Simulation summary

Crystal	Symmetry	System	Method	Remark	Result
ruthenium (Ru)	P6_3/mmc	freestanding 0.23 nm thick membrane with (10-10) surface orientation, made, 2 atomic layers, both faces Ru-terminated and cut 0.78 Å above the next layer	r2SCAN	the relaxation wasn't fully converged; magnetic here, unlike the bulk, perhaps spuriously	maximum atomic magnetic moment 1.20 μB; sum of local magnetic moments per 2-atom cell 2.40 μB
osmium (Os)	P6_3/mmc	freestanding 1.78 nm thick membrane with (11-20) surface orientation, made, 13 atomic layers	PBEsol on rescaled r2SCAN geometries	the relaxation wasn't fully converged; functionals differ widely on its moments	maximum atomic magnetic moment 0.00 μB
titanium disilicide (TiSi2)	Fddd	freestanding 0.21 nm thick membrane with (001) surface orientation, made, with a the shortest axis and c the longest, 1 atomic layer	r2SCAN	magnetic here, unlike the bulk, perhaps spuriously	maximum atomic magnetic moment 1.42 μB; minimum local magnetic moment (negative if antiparallel to the largest) 0.01 μB; sum of local magnetic moments per 3-atom cell 1.44 μB
molybdenum disilicide (MoSi2)	I4/mmm	free-standing wire, 0.82 nm across and running along [110],, 18 atoms per repeat, as Mo6Si12	PBEsol on rescaled r2SCAN geometries	functionals differ widely on its moments; its moments gain little, and may vanish with more k-points	maximum atomic magnetic moment 0.00 μB
Mo3Si	Pm-3n	free-standing 0.43 nm thick (100) film, 3 atomic layers, both faces Mo/Si-terminated	r2SCAN	magnetic here, unlike the bulk, perhaps spuriously	maximum atomic magnetic moment 0.25 μB; minimum local magnetic moment (negative if antiparallel to the largest) -0.10 μB; sum of local magnetic moments per 7-atom cell 0.88 μB
tungsten (W)	Im-3m	free-standing wire, 1.28 nm across and running along [110],, 36 atoms per repeat	RPBE on rescaled r2SCAN geometries	-	maximum atomic magnetic moment 0.07 μB; minimum local magnetic moment (negative if antiparallel to the largest) -0.01 μB; sum of local magnetic moments per 36-atom cell 0.44 μB
cobalt (Co)	Fm-3m	free-standing wire, 0.48 nm across and running along [100],, 6 atoms per repeat	r2SCAN on rescaled PBEsol geometries	-	maximum atomic magnetic moment 2.02 μB; minimum local magnetic moment (negative if antiparallel to the largest) 1.93 μB; sum of local magnetic moments per 6-atom cell 11.94 μB
rhodium (Rh)	Fm-3m	freestanding 2.2 nm thick membrane with (111) surface orientation, made, 10 atomic layers	PBEsol on rescaled r2SCAN geometries	functionals differ widely on its moments	maximum atomic magnetic moment 0.00 μB
niobium arsenide (NbAs)	I4_1md	freestanding 1.77 nm thick membrane with (001) surface orientation, made, 12 atomic layers, unlike faces with the top one Nb-terminated, with 8.3 H atoms/nm² adsorbed in an ordered layer on the top face	r2SCAN	magnetic here, unlike the bulk, perhaps spuriously; functionals differ widely on its moments	maximum atomic magnetic moment 0.43 μB; minimum local magnetic moment (negative if antiparallel to the largest) -0.03 μB; sum of local magnetic moments per 13-atom cell 0.49 μB
niobium (Nb)	Im-3m	free-standing wire, 0.57 nm across and running along [111],, 4 atoms per repeat	RPBE on rescaled r2SCAN geometries	-	maximum atomic magnetic moment 0.20 μB; minimum local magnetic moment (negative if antiparallel to the largest) 0.06 μB; sum of local magnetic moments per 4-atom cell 0.52 μB
TaP	I41md	free-standing 0.41 nm diameter [110] nanowire, 4 atoms per repeat, as Ta2P2	RPBE on rescaled r2SCAN geometries	-	maximum atomic magnetic moment 0.67 μB; minimum local magnetic moment (negative if antiparallel to the largest) -0.66 μB; sum of local magnetic moments per 4-atom cell 0.01 μB
MoP	P-6m2	free-standing 0.8 nm thick (0001) film, 5 atomic layers, both faces Mo-terminated, with 5.5 H atoms/nm² adsorbed in an ordered layer on the top face	RPBE on rescaled r2SCAN geometries	functionals differ widely on its moments	maximum atomic magnetic moment 0.00 μB
WC	P-6m2	free-standing 1.09 nm diameter [2-1-10] nanowire, 26 atoms per repeat, as W13C13	PBEsol on rescaled r2SCAN geometries	functionals differ widely on its moments; its moments gain little, and may vanish with more k-points	maximum atomic magnetic moment 0.06 μB; minimum local magnetic moment (negative if antiparallel to the largest) 0.00 μB; sum of local magnetic moments per 26-atom cell 0.13 μB
tantalum (Ta)	Im-3m	freestanding 0.48 nm thick membrane with (111) surface orientation, made, 5 atomic layers	PBEsol on rescaled r2SCAN geometries	functionals differ widely on its moments	maximum atomic magnetic moment 0.00 μB
ruthenium aluminide (RuAl)	Pm-3m	free-standing wire, 0.49 nm across and running along [110],, 6 atoms per repeat, as Al3Ru3	PBEsol on rescaled r2SCAN geometries	partly reconstructed from the ideal cut; functionals differ widely on its moments; its moments gain little, and may vanish with more k-points	maximum atomic magnetic moment 0.10 μB; minimum local magnetic moment (negative if antiparallel to the largest) 0.00 μB; sum of local magnetic moments per 6-atom cell 0.17 μB
titanium nitride (TiN)	Fm-3m	freestanding 1.83 nm thick membrane with (111) surface orientation, made, 15 atomic layers, both faces Ti-terminated	PBEsol on rescaled r2SCAN geometries	-	maximum atomic magnetic moment 0.41 μB; minimum local magnetic moment (negative if antiparallel to the largest) -0.05 μB; sum of local magnetic moments per 15-atom cell 0.74 μB